| Formula | Space group | System | Functional | Remark | Mean outward shift of the defect site's first shell of neighbours [Å] | Largest shift of a host atom [Å] |
|---|---|---|---|---|---|---|
| monoclinic Cd₅ZnS₃Te₃ | Cm | neutral S antisite on the Te site (site 3 of 3), 36 atoms per supercell | r²SCAN | - | -0.217 | 0.240 |
| Sc2HfGa5 | I4mm | neutral Ga-on-Hf antisite, 64-atom cell | r²SCAN | - | -0.018 | 0.351 |
| tetragonal Cr₃MnGa₂ | P4mm | neutral Ga antisite on the Mn site, 24 atoms per supercell | r²SCAN | doubtful | 0.024 | 0.141 |
| monoclinic W₅Mo₇ | P2/m | neutral W antisite on the Mo site (site 4 of 4), 24 atoms per supercell | r²SCAN | - | 0.002 | 0.003 |
| triclinic Ta₃Mo | P1̄ | neutral missing Mo atom, 32 atoms per supercell | r²SCAN | - | -0.064 | 0.107 |
| PdAu3Cu3Sn5 | Cm | neutral Au-on-Sn antisite (site 2 of 5), 36-atom cell | r²SCAN | - | 0.019 | 0.513 |
| tetragonal Ir₂CuZn₅ | I4/mmm | neutral Cu antisite on the Zn site (next to 4 Ir and 8 Zn), 32 atoms per supercell | r²SCAN | - | -0.018 | 0.044 |
| monoclinic ScNiF₅ | C2/c | neutral missing F atom (3-fold site), 28 atoms per supercell | r²SCAN | not the ground state | -0.174 | 0.292 |
| monoclinic Co₅Ni₃Cu₂ | Pm | neutral Ni antisite on the Cu site (next to 8 Co, 2 Cu and 2 Ni), 40 atoms per supercell | r²SCAN | - | -0.013 | 0.024 |
| tetragonal MgPt₄PdSb | P4/mmm | neutral missing Mg atom, 28 atoms per supercell | r²SCAN | - | -0.042 | 0.056 |
| tetragonal HfMnPd₆ | P4/mmm | neutral Pd antisite on the Mn site, 32 atoms per supercell | r²SCAN | - | 0.009 | 0.011 |
| Ba2CdSb2 | Ibam | neutral Cd vacancy, 30-atom cell | r²SCAN | - | 0.124 | 0.312 |
| KInP | C2/m | neutral P vacancy, 36-atom cell | r²SCAN | - | -0.169 | 0.207 |
| monoclinic CoNi₇Ge₄ | Pm | neutral missing Ni atom (site 5 of 7), 24 atoms per supercell | r²SCAN | - | -0.017 | 0.059 |
| tetragonal Ti₄TaRu₃Al₂ | P4mm | neutral missing Al atom (next to 4 Al, 2 Ru and 8 Ti), 40 atoms per supercell | r²SCAN | - | -0.065 | 0.220 |
| orthorhombic Zr₃Ni₄Bi₂Sb₂ | Fmm2 | neutral missing Zr atom (site 1 of 2), 33 atoms per supercell | r²SCAN | - | 0.025 | 0.103 |
| tetragonal ordered TiTa₂.₅Nb₀.₅ | I4/mmm | neutral Ta antisite on the Nb site, 32 atoms per supercell | r²SCAN | - | 0.015 | 0.032 |
| orthorhombic ZrSnTe₄ | Imma | neutral missing Sn atom, 24 atoms per supercell | r²SCAN | - | -0.034 | 0.948 |
| trigonal Ti₆Al₂N | P3̄m1 | neutral Al antisite on the Ti site, 27 atoms per supercell | r²SCAN | - | -0.018 | 0.083 |
| YSc3In2N6 | P3m1 | neutral Y-on-In antisite (site 1 of 2), 48-atom cell | r²SCAN | - | 0.038 | 0.061 |
| hexagonal Hf₄AlC₂Te | P6̄m2 | neutral Hf antisite on the Al site, 32 atoms per supercell | r²SCAN | - | 0.019 | 0.107 |
| Ti3Mo4RuN8 | Cm | neutral Mo vacancy (site 2 of 4), 32-atom cell | r²SCAN | - | 0.079 | 0.215 |
| MgHfPt2Sb2 | Fdd2 | neutral Hf-on-Pt antisite, 24-atom cell | r²SCAN | - | 0.104 | 0.436 |
| La2Ru3Fe | R-3m | neutral Ru vacancy, 24-atom cell | GGA-PBEsol | - | 0.000 | 0.164 |
| BaMgAg | P4/nmm | neutral Mg vacancy, 24-atom cell | r²SCAN | - | 0.096 | 0.106 |
| monoclinic Sc₂Cr₂CSi₂ | C2/m | neutral Cr antisite on the Sc site, 28 atoms per supercell | r²SCAN | doubtful | -0.032 | 0.074 |
| monoclinic Mg₄Zn₄S₇Se | Pm | neutral missing S atom (site 6 of 7), 32 atoms per supercell | HSE | - | -0.227 | 0.513 |
| tetragonal CaMgP | I4/mmm | neutral missing Ca atom, 30 atoms per supercell | r²SCAN | - | 0.007 | 0.132 |
| cubic Ta₃Mn | Pm3̄n | neutral Ta antisite on the Mn site, 32 atoms per supercell | r²SCAN | - | 0.060 | 0.060 |
| monoclinic Fr₂GeAs₂ | C2/c | neutral Ge antisite on the As site, 30 atoms per supercell | r²SCAN | - | -0.009 | 0.083 |
| cubic MoCo₄Pt | F4̄3m | neutral Mo antisite on the Pt site, 24 atoms per supercell | r²SCAN | - | 0.007 | 0.011 |
| trigonal Hf₂NbMn₈Al | P3m1 | neutral Al antisite on the Mn site (next to 6 Mn), 36 atoms per supercell | r²SCAN | doubtful | 0.029 | 0.049 |